cubic rhenium(VI) oxide in Pm-3m by DFT (PBE) -> lowest zone-center optical phonon frequency (negative if imaginary) 348.8 cm⁻¹
ordered Cd0.5Hg0.5Br2 in P-4m2, biaxially strained by -0.75% in the (001) plane by PBE+D3 -> total energy per atom referenced to zero strain 0.240 meV atom⁻¹, average in-plane stress (σxx + σyy)/2 (tensile > 0) -0.154 GPa
NbNBr in Pmn2_1 by DFT-LDA -> density of states within about 0.2 eV of the Fermi energy 0.455 states/eV per atom
ScHfCu2 in P4/mmm, uniaxially strained by -0.5% along [100] by DFT (PBE) -> volume 17.2 Å^3/atom
Co3InFeO6 in Cm by r2SCAN meta-GGA -> largest single-site spin moment (m_max) 3.930 Bohr magnetons
SrSe in Fm-3m, +1.2% shear strain between [001] and [110] by r2SCAN meta-GGA (remark: doubtful) -> electron effective mass 0.39 m0
HfMn3Fe3SiGe5 in P2, ε_biax = +1.6% in the (100) plane, all other strains zero by r2SCAN meta-GGA -> density of states within about 0.4 eV of the Fermi energy 0.487 states/eV per atom, spin polarisation in the vicinity of the Fermi level 6.42 %, largest single-site spin moment (m_max) 2.862 Bohr magnetons
ScGaN2 in P4/mmm by DFT (PBE) -> elastic modulus C44 152.6 GPa
Pt3Pd in Cmmm, +1% axial strain along [100] at fixed cross-section by DFT (PBEsol) -> density of states within about 0.2 eV of the Fermi energy 1.842 states/eV per atom, total energy per atom referenced to zero strain 1.434 meV atom⁻¹, uniaxial stress (tension positive) 3.361 GPa
paraelectric lithium metaniobate, external pressure of 2.5 GPa by DFT (PBEsol) (remark: doubtful) -> directionally averaged hole effective mass (harmonic mean) 1.732 m0
ScInSi2O7 in C2, +3% uniaxial strain along [010] by DFT (PBE) -> a 6.612 Å, b lattice parameter 8.933 Å, unit-cell edge length c 4.695 Å, density 4.037 g/cc, average nearest-neighbour interatomic distance 1.735 Å, minimum first-shell distance around Si 1.624 Å
ordered CdS0.75Se0.25 in P3m1 by r2SCAN meta-GGA -> calculated bandgap 1.27 eV